Computed values

## NbTi2C3 in P-3m1, (10-10) face, 13.3 Å thick layer
r²SCAN+SOC results
remark: doubtful: it includes the strain energy of another functional's geometry
surface energy: 3.8 J/m2

## CmCl3 in P63/m, (0001) surface, 4.1 Å film
DFT-PBEsol results
surface energy: 0.1 J/m2

## CsRbV2N4 in F-43m
PET-OMAD-S (machine-learned potential) results
bulk modulus: 111 GPa

## SrZn2GaGe in Fmm2
DFT-r2SCAN results
lattice constant a: 6.069 Å
lattice constant b: 6.080 Å
lattice constant c: 10.87 Å
density: 5.977 g/cm³
mean distance to the nearest neighbour: 2.701 Å
mean distance from Ge to its 5 nearest neighbours: 2.595 Å

## MnVCrWO8 in Cmm2
PBEsol+DMFT results
theoretical band gap: 0.9 eV

## V2Pt3S3Se7, nanosheet
GAM results
remark: doubtful
electron affinity: 4.9 eV

## Ni3Pt in P63/mmc
DFT-PBEsol results
elastic constant C13: 164.9 GPa
elastic constant C33: 380.1 GPa
elastic constant C44: 56.38 GPa
largest spin moment on one atom: 0.702 μB
Poisson's ratio (Hill average): 0.352
longitudinal speed of sound in a polycrystal: 5.121 km/s

## ZrTi2Fe3 in P4/mmm, (110) face, 4.2 Å thick layer
BEEF-vdW results
remark: doubtful
theoretical band gap: 0.0 eV

## NaPbIrH6 in F-43m
OFR2 results
electron effective mass: 0.51 m_e

## RuRhPtAl3 in Amm2, (010) face, 6.2 Å thick layer
DFT-HSE06 results
remark: doubtful
work function: 4.8 eV

## ZnCdSn2As4 in P1
MACE-MPA-0 (machine-learned potential) results
bulk modulus: 54 GPa

## Mg2Ac4Ni2O11N in Pm, near configuration
DFT-r2SCAN results
net spin moment of the cell: 2 μB
largest spin moment on one atom: 0.824 μB

## Hf3VTe8 in R-3m
GAM results
remark: doubtful
magnetic moment: 0.0 μB/atom

## Hf6PtSe2 in P-62m, (10-10) surface, 12.8 Å film
r²SCAN+SOC results
density of states within about 0.2 eV of the Fermi level: 0.705 states/eV per atom

## Pt4Pd3Ni in C2/m, neutral Ni antisite on the Pd site (NiPd) (next to 2 Ni, 2 Pd and 8 Pt), 32-atom supercell
DFT-r2SCAN results
density of states within about 0.4 eV of the Fermi level: 1.130 states/eV per atom
spin polarisation near the Fermi level: -23.95 %
net spin moment of the cell: 12.77 μB
largest spin moment on one atom: 1.199 μB

## Nb2MnFe2Al in Cmcm
PET-OMat-S (machine-learned potential) results
shear modulus (Hill average): 85.48 GPa
Young's modulus (Hill average): 221.4 GPa
highest zone-centre vibration of the computed cell: 424.0 cm⁻¹
energy of mixing from Nb2Mn3Al and Nb2Fe3Al in the P63/mmc structure: 1.184 meV/atom
Poisson's ratio (Hill average): 0.295
longitudinal speed of sound in a polycrystal: 6.223 km/s

## Hf4RuRh3 in I4/mmm, (100) face, 9.0 Å thick layer
DFT-r2SCAN results
density of states within about 0.2 eV of the Fermi level: 0.523 states/eV per atom

## MnNiSn4 in I422
DFT-PBEsol results
magnetic moment: 0.3 μB/atom

## NaCr5Se8 in C2/m, neutral Se vacancy (site 1 of 4), 28-atom cell
DFT-r2SCAN results
theoretical widest gap near the Fermi level: 0.268 eV
theoretical gap between filled and empty levels: 0.000 eV

## Y2FeCo3 in P63/mmc
DFT-r2SCAN results
density of states within about 0.4 eV of the Fermi level: 0.839 states/eV per atom
spin polarisation near the Fermi level: -50.60 %
largest spin moment on one atom: 2.646 μB

## Y6Ru5Ag in Immm
DFT-HSE06 results
remark: doubtful: it includes the strain energy of another functional's geometry
formation energy: -0.4 eV/atom

## Sr8Pd5Au in I-4, K at the Sr position (KSr) (next to 1 Au and 2 Pd), 1-in-16 replacement
DFT-r2SCAN results
remark: doubtful
substitution energy: 1.0 eV

## Ba3SiS3O2 in Cmm2
DFT-HSE06 results
volume: 26 Å³/atom

## Nb4Mo5 in I4/mmm, Zr at the Nb position (ZrNb), 1-in-12 replacement
DFT-HSE06 results
substitution energy: 0.6 eV